Calculations on Sn₃CSi₈ (No. 8) with PBE (remark: doubtful: it includes the strain energy of another functional's geometry) yield a ΔH_mix relative to SnSi₂ (Cm) and CSi₂ (Cm) of 19.64 meV atom⁻¹.